{"compound": "low-temperature LaIr2Si2", "method": "DFT-PBE", "density of states N(E) averaged over approximately E_F ± 0.2 eV [states/eV per atom]": 0.383}
{"compound": "CdCO", "space_group": "I212121", "method": "DFT-PBEsol", "remark": "doubtful", "density of states N(E) averaged over approximately E_F ± 0.2 eV [states/eV per atom]": 0.067}
{"compound": "Nb4CP3", "space_group": "Pmmm", "system": "P = 10 GPa", "method": "PW91", "density of states N(E) averaged over approximately E_F ± 0.2 eV [states/eV per atom]": 0.539}
{"compound": "Hf5C4N", "space_group": "R-3m", "method": "DFT-PBEsol", "density of states N(E) averaged over approximately E_F ± 0.2 eV [states/eV per atom]": 0.156}
{"compound": "tungsten molybdenum nitride WMoN2", "space_group": "Pmm2", "method": "DFT-PBE", "density of states N(E) averaged over approximately E_F ± 0.2 eV [states/eV per atom]": 0.515, "average Fermi velocity [10⁵ m/s]": 5.545}
{"compound": "RuCo3GeSi3", "space_group": "R3", "system": "+1.5% biaxial strain in the (0001) plane, other dimensions held", "method": "DFT-PBEsol", "density of states N(E) averaged over approximately E_F ± 0.2 eV [states/eV per atom]": 0.620, "spin polarization P close to the Fermi level [%]": -47.60, "maximum site-projected spin moment [μ_B]": 0.281, "E_strained − E_unstrained [meV per atom]": 7.700, "mean biaxial stress (tension positive) [GPa]": 6.856}
{"compound": "indium phosphide InP", "space_group": "P-6m2", "method": "DFT-r2SCAN", "density of states N(E) averaged over approximately E_F ± 0.2 eV [states/eV per atom]": 0.440, "average Fermi velocity [10⁵ m/s]": 8.785, "relative energy vs. the sphalerite-type polymorph [meV per atom]": 486.2}
{"compound": "InAlPSb", "space_group": "P3m1", "system": "-2% (11-20) biaxial strain", "method": "DFT-r2SCAN", "density of states N(E) averaged over approximately E_F ± 0.2 eV [states/eV per atom]": 0.041}
{"compound": "nickel zinc indium antimonide NiZnInSb", "space_group": "P3m1", "system": "+0.5% (0001) biaxial strain", "method": "WC", "density of states N(E) averaged over approximately E_F ± 0.2 eV [states/eV per atom]": 0.399, "average Fermi velocity [10⁵ m/s]": 7.631}
{"compound": "titanium nickel germanide TiNiGe2", "space_group": "Pmn2_1", "system": "-2.25% (001) biaxial strain", "method": "DFT (LDA)", "density of states N(E) averaged over approximately E_F ± 0.2 eV [states/eV per atom]": 0.384, "E_strained − E_unstrained [meV per atom]": 12.06, "mean biaxial stress (tension positive) [GPa]": -6.616}
{"compound": "hafnium titanium nitride Hf4TiN5", "space_group": "R-3m", "method": "TPSS", "density of states N(E) averaged over approximately E_F ± 0.2 eV [states/eV per atom]": 0.323}
{"compound": "lanthanum lutetium gallium sulfide LaLuGa2S6", "space_group": "P4/mmm", "method": "DFT-PBEsol", "density of states N(E) averaged over approximately E_F ± 0.2 eV [states/eV per atom]": 0.244}
{"compound": "MnP-type NiSi", "method": "RPBE", "density of states N(E) averaged over approximately E_F ± 0.2 eV [states/eV per atom]": 0.267}
{"compound": "tin germanide SnGe7", "space_group": "R3m", "system": "+1.5% (0001) biaxial strain", "method": "GFN1-xTB (tight binding)", "density of states N(E) averaged over approximately E_F ± 0.2 eV [states/eV per atom]": 0.054, "E_strained − E_unstrained [meV per atom]": 4.062, "mean biaxial stress (tension positive) [GPa]": 1.658}
{"compound": "Sn4SiC3", "space_group": "Pmm2", "system": "P = 1.5 GPa", "method": "r2SCAN+rVV10", "density of states N(E) averaged over approximately E_F ± 0.2 eV [states/eV per atom]": 0.322}
{"compound": "Co3NiGe4", "space_group": "R3", "system": "+1.6% biaxial strain in the (0001) plane, other dimensions held", "method": "DFT-PBE", "remark": "doubtful: the k-mesh, or the interpolation on it, may be too coarse", "density of states N(E) averaged over approximately E_F ± 0.2 eV [states/eV per atom]": 0.451}
{"compound": "Nb2CN", "space_group": "Imm2", "system": "-1.5% biaxial strain in the (010) plane", "method": "DFT (LDA)", "density of states N(E) averaged over approximately E_F ± 0.2 eV [states/eV per atom]": 0.499, "average Fermi velocity [10⁵ m/s]": 3.503}
{"compound": "iridium palladium nickel silicide IrPdNi2Si4", "space_group": "Pm", "system": "+2% (010) biaxial strain", "method": "DFT-PBE", "density of states N(E) averaged over approximately E_F ± 0.2 eV [states/eV per atom]": 0.292}
{"compound": "TiVSiGe", "space_group": "Pm", "system": "-0.8% biaxial strain in the (010) plane", "method": "DFT-PBEsol", "density of states N(E) averaged over approximately E_F ± 0.2 eV [states/eV per atom]": 0.687, "average Fermi velocity [10⁵ m/s]": 3.299, "E_strained − E_unstrained [meV per atom]": 0.934, "mean biaxial stress (tension positive) [GPa]": -1.096}
{"compound": "TiWS3Se", "space_group": "P3m1", "method": "PBE+D3(BJ)", "density of states N(E) averaged over approximately E_F ± 0.2 eV [states/eV per atom]": 0.278}
{"compound": "MnS", "space_group": "F-43m", "system": "at 2 GPa", "method": "DFT (LDA)", "density of states N(E) averaged over approximately E_F ± 0.2 eV [states/eV per atom]": 0.839, "average Fermi velocity [10⁵ m/s]": 3.662, "spin polarization P close to the Fermi level [%]": -8.45, "maximum site-projected spin moment [μ_B]": 3.929, "experiment": "MnS (β, F-43m) at ambient pressure: ordered moment = 5 μB (for Mn, 4.7 K)"}
{"compound": "A15 Mo3Al", "space_group": "Pm-3n", "system": "-1.2% biaxial strain in the (001) plane", "method": "DFT-r2SCAN", "density of states N(E) averaged over approximately E_F ± 0.2 eV [states/eV per atom]": 0.412, "E_strained − E_unstrained [meV per atom]": 7.560, "mean biaxial stress (tension positive) [GPa]": -6.530}
{"compound": "NbRh intermetallic", "space_group": "Pmma", "system": "+1% [010] uniaxial strain", "method": "DFT-PBEsol", "density of states N(E) averaged over approximately E_F ± 0.2 eV [states/eV per atom]": 1.032, "average Fermi velocity [10⁵ m/s]": 3.955, "E_strained − E_unstrained [meV per atom]": 1.377, "uniaxial stress (tension positive) [GPa]": 2.676}
{"compound": "nickel nitride Ni4N", "space_group": "P-43m", "method": "revPBE", "density of states N(E) averaged over approximately E_F ± 0.2 eV [states/eV per atom]": 0.908}
{"compound": "Fe2PtPd intermetallic", "space_group": "Cmmm", "method": "LDA (VWN)", "density of states N(E) averaged over approximately E_F ± 0.2 eV [states/eV per atom]": 0.678, "average Fermi velocity [10⁵ m/s]": 4.182, "spin polarization P close to the Fermi level [%]": -42.67, "maximum site-projected spin moment [μ_B]": 2.839}
{"compound": "Ag5NiSn2 intermetallic", "space_group": "Pmm2", "method": "LAK", "density of states N(E) averaged over approximately E_F ± 0.2 eV [states/eV per atom]": 0.327}
{"compound": "MnCoNi2", "space_group": "Pmmm", "system": "-0.8% biaxial strain in the (001) plane", "method": "PW91", "remark": "not the ground state", "density of states N(E) averaged over approximately E_F ± 0.2 eV [states/eV per atom]": 1.192, "average Fermi velocity [10⁵ m/s]": 2.168, "spin polarization P close to the Fermi level [%]": 7.35, "maximum site-projected spin moment [μ_B]": 2.583}
{"compound": "η-Cu2In", "space_group": "P63/mmc", "system": "at 6 GPa", "method": "DFT-PBE", "density of states N(E) averaged over approximately E_F ± 0.2 eV [states/eV per atom]": 0.180}
{"compound": "Ga2Se2Te", "space_group": "R3m", "method": "rev-vdW-DF2", "density of states N(E) averaged over approximately E_F ± 0.2 eV [states/eV per atom]": 0.299}
{"compound": "YCd3 intermetallic", "space_group": "Fm-3m", "method": "WC", "density of states N(E) averaged over approximately E_F ± 0.2 eV [states/eV per atom]": 0.317, "average Fermi velocity [10⁵ m/s]": 8.479}
{"compound": "manganese arsenide MnAs", "space_group": "F-43m", "method": "DFT-PBE", "density of states N(E) averaged over approximately E_F ± 0.2 eV [states/eV per atom]": 0.791, "average Fermi velocity [10⁵ m/s]": 5.004, "spin polarization P close to the Fermi level [%]": -2.86, "maximum site-projected spin moment [μ_B]": 3.213, "experiment": "MnAs (NiAs type, P63/mmc): ordered moment = 2.7 μB (powder, for Mn, 293 K, magnetic form factor extrapolated to zero scattering vector, neutron diffraction)"}
{"compound": "PVO3", "space_group": "P4mm", "system": "P = 5 GPa", "method": "r2SCAN+rVV10", "density of states N(E) averaged over approximately E_F ± 0.2 eV [states/eV per atom]": 0.365, "spin polarization P close to the Fermi level [%]": 57.42, "maximum site-projected spin moment [μ_B]": 1.209}